DFT results

1. missing oxygen atom with 2 added hydrogen atoms near the interface of o-HfO₂(100) on a-SiO₂, orthorhombic HfO₂ side, distance to interface 1 = 0.7 Å: HSE06 (remark: one site in one model; the passivant doesn't stay bonded at the defect; its depth differs with its charge) net spin moment (charge state +4) 0.00 μB
2. interstitial O near the a-HfO₂/a-In₃GaZn₂O₈ interface, site 1.0 Å deep on the a-HfO₂ side of interface 1, coordination 2 Hf + 1 O + 1 Zn for q = +2, 1 Hf + 1 In + 1 Zn for q = -2: HSE06 (remark: one site in one model) net spin moment (charge state -2) 0.00 μB, length of the O atom's shortest bond, to Zn (charge state -2) 1.955 Å, intrinsic atomic orbital (IAO) charge of the O atom (charge state -2) -0.98 e
3. Ga_Si defect near the interface of SiO₂ with the polar faces of GaN, interface 1 between GaN (Ga face, (0001)) and amorphous SiO₂, 2.0 Å into the SiO₂, 4 O nearest neighbours: HSE06 (remark: one site in one model) net spin moment (charge state 0) 1 μB, length of the Ga atom's shortest bond, to O (charge state 0) 1.764 Å, intrinsic atomic orbital (IAO) charge of the Ga atom (charge state 0) 1.20 e, largest Hirshfeld spin of one atom, on O (charge state 0) 0.81 μB
4. an O vacancy with added 2 F near the interface of orthorhombic Hf0.5Zr0.5O2(100) on amorphous SiO2, 5.7 Å into the amorphous SiO2 from interface 1: HSE06 (remark: one site in one model) net spin moment (charge state 0) 0.00 μB
5. O dangling bond (backed by one Si) with Cl in place of the O near the interface of SiO2 on Si0.75Ge0.25(001) strained to Si, in the amorphous SiO₂, 5.4 Å away from interface 1: HSE06 (remark: one site in one model) net spin moment (charge state 0) 0.00 μB, length of the Cl atom's shortest bond, to Si (charge state 0) 2.029 Å, intrinsic atomic orbital (IAO) charge of the Cl atom (charge state 0) -0.31 e
6. oxygen vacancy close to the interface between SiO₂ and the polar faces of 4H-SiC (model 3), 2.7 Å from interface 1 on the amorphous SiO₂ side, Si-face (0001) 4H-SiC/SiO₂ interface, bonded to 2 Si atoms: HSE06 (remark: one site in one model) net spin moment (charge state +1) 1 μB, shortest distance across the vacancy, Si-Si (charge state +1) 3.79 Å, largest Hirshfeld spin of one atom, on Si (charge state +1) 0.69 μB
7. an O dangling bond (backed by one Al and one H) with F in place of the O near the interface of amorphous Al2O3 on monolayer WSe2, 0.8 Å into the amorphous Al2O3 from interface 2: HSE06+D3(BJ) (remark: one site in one model; its depth differs with its charge) net spin moment (charge state 0) 0.00 μB, length of the F atom's shortest bond, to Al (charge state 0) 1.847 Å, intrinsic atomic orbital (IAO) charge of the F atom (charge state 0) -0.50 e
8. As vacancy complexed with 2 F near the Al₂O₃/As-terminated In₀.₅Ga₀.₅As(001) heterointerface, distance from interface 1 1.1 Å, within In₀.₅Ga₀.₅As, upper (001) face ending in As and adjoining Al₂O₃: HSE06 (remark: one site in one model) net spin moment (charge state 0) 1 μB, largest Hirshfeld spin of one atom, on In (charge state 0) 0.38 μB
9. Sn on Ga's site with added H near the interface of amorphous SiO2 on β-Ga2O3(-201), depth 2.6 Å in β-Ga₂O₃ (from interface 1): HSE06 (remark: one site in one model; its depth differs with its charge) net spin moment (charge state +1) 1 μB, largest Hirshfeld spin of one atom, on Ga (charge state +1) 0.53 μB
10. N on O's site with added F near the interface of amorphous SiO2 on amorphous InGaZnO4, 6.5 Å into the amorphous InGaZnO4 from interface 1: HSE06 (remark: one site in one model; its depth differs with its charge) net spin moment (charge state -1) 1 μB, largest Hirshfeld spin of one atom, on N (charge state -1) 0.81 μB
11. near-interface Sn_Ga in an a-Al₂O₃/a-InGa₃Zn₂O₈ stack, a-InGa₃Zn₂O₈ side, 6.3 Å from interface 1, site with 4 O nearest neighbors: HSE06 (remark: one site in one model) net spin moment (charge state +1) 0.00 μB, length of the Sn atom's shortest bond, to O (charge state +1) 1.981 Å, intrinsic atomic orbital (IAO) charge of the Sn atom (charge state +1) 1.74 e
12. C_O with added H near the a-HfO₂/a-InGaZnO₄ interface, in the amorphous InGaZnO₄, 3.1 Å away from interface 1: HSE06 (remark: one site in one model; its depth differs with its charge) net spin moment (charge state 0) 1 μB, largest Hirshfeld spin of one atom, on C (charge state 0) 0.60 μB
13. interstitial O near the interface of Al2SiO5 on GaN(0001), 3.1 Å into the amorphous Al2SiO5 from interface 2, the N face, (000-1), of GaN against Al2SiO5, bonded to 1 Al + 1 O at charge +1, bonded to 1 Al + 1 Si at charge -2: HSE06 (remark: one site in one model) net spin moment (charge state 0) 0.00 μB, length of the O atom's shortest bond, to O (charge state 0) 1.423 Å, intrinsic atomic orbital (IAO) charge of the O atom (charge state 0) -0.42 e
14. O vacancy with added 2 H near the interface of HfO2/SiO2 on Si(001) (model 2), at a depth of 0.0 Å in Si, measured from interface 1 between its upper (001) face and SiO₂: HSE06 (remark: one site in one model) net spin moment (charge state +2) 0.00 μB
15. an O vacancy near the interface of Al2O3 on In-terminated InP(001), 4.6 Å into the amorphous Al2O3 from interface 1, the upper cation-terminated (001) face of InP against Al2O3, at a site bonded to 3 Al: HSE06 (remark: one site in one model; a charge may be bound only by the small cell) net spin moment (charge state +2) 0.00 μB, shortest distance across the vacancy, Al-Al (charge state +2) 3.39 Å
16. oxygen vacancy (V_O) in the vicinity of the GeO₂/Ge(001) interface, a-GeO₂ side, 4.8 Å from interface 1, site with 2 Ge nearest neighbors: HSE06 (remark: one site in one model) net spin moment (charge state +1) 1 μB, shortest distance across the vacancy, Ge-Ge (charge state +1) 4.01 Å, largest Hirshfeld spin of one atom, on Ge (charge state +1) 0.57 μB
17. an Al dangling bond (backed by three N) with Ge in place of the Al near the interface of Si3N4 on the polar faces of Al0.25Ga0.75N, 0.7 Å into the Al0.25Ga0.75N from interface 1, the metal face, (0001), of Al0.25Ga0.75N against Si3N4: HSE06 (remark: one site in one model; the defect moves or rebonds away from this site) net spin moment (charge state +2) 0.00 μB, length of the Ge atom's shortest bond, to N (charge state +2) 1.854 Å, intrinsic atomic orbital (IAO) charge of the Ge atom (charge state +2) 1.29 e
18. near-interface Zn_Hf in an a-HfO₂/a-InGa₃Zn₂O₈ stack, a-InGa₃Zn₂O₈ side, 0.1 Å from interface 1, site with 6 O nearest neighbors: HSE06 (remark: one site in one model) net spin moment (charge state 0) 0.00 μB, length of the Zn atom's shortest bond, to O (charge state 0) 1.966 Å, intrinsic atomic orbital (IAO) charge of the Zn atom (charge state 0) 1.50 e
19. germanium interstitial in amorphous hydrogenated silicon, 10 at.% hydrogen, charge 0 e, most stable site in each amorphous cell, cell-averaged: r2SCAN (remark: a learned potential made the glass) net spin moment 0.0 μB
20. near-interface V_Si decorated with H at the Si₃N₄–Si(001) interface, 1.2 Å deep in Si, measured from interface 1: HSE06 (remark: one site in one model; the passivant doesn't stay bonded at the defect; its rebonding leaves an atom further out short of a bond; its depth differs with its charge) net spin moment (charge state 0) 1 μB, length of the H atom's shortest bond, to N (charge state 0) 1.015 Å, intrinsic atomic orbital (IAO) charge of the H atom (charge state 0) 0.32 e, largest Hirshfeld spin of one atom, on Si (charge state 0) 0.45 μB
21. Al_Si defect near the interface of SiO₂ with the polar faces of Al₀.₂₅Ga₀.₇₅N, interface 1, a-SiO₂ on the metal face of Al₀.₂₅Ga₀.₇₅N(0001), 2.4 Å into the SiO₂, site coordinated by 4 O: HSE06 (remark: one site in one model) net spin moment (charge state -1) 0.00 μB, length of the Al atom's shortest bond, to O (charge state -1) 1.715 Å, intrinsic atomic orbital (IAO) charge of the Al atom (charge state -1) 1.38 e
22. N on O's site with added H near the interface of amorphous HfO2 on amorphous In2O3, 2.3 Å into the amorphous In2O3 from interface 1: HSE06 (remark: one site in one model) net spin moment (charge state +2) 0.00 μB
23. interstitial H near the interface of pseudomorphic Si on Si0.75Ge0.25(001), 2.7 Å from interface 1 inside Si₀.₇₅Ge₀.₂₅, charge-dependent bonding: 2 Si at +1, 1 Si at -1: HSE06 (remark: one site in one model) net spin moment (charge state 0) 1 μB, length of the H atom's shortest bond, to Si (charge state 0) 1.631 Å, intrinsic atomic orbital (IAO) charge of the H atom (charge state 0) -0.11 e, largest Hirshfeld spin of one atom, on Si (charge state 0) 0.19 μB
24. interstitial H near the interface of pseudomorphic In0.5Ga0.5As on InP(001), 1.1 Å into the InP from interface 1, bonded to 1 P at charge +1, bonded to 2 In at charge -1: HSE06 (remark: one site in one model) net spin moment (charge state -1) 0.00 μB, length of the H atom's shortest bond, to In (charge state -1) 2.097 Å, intrinsic atomic orbital (IAO) charge of the H atom (charge state -1) -0.26 e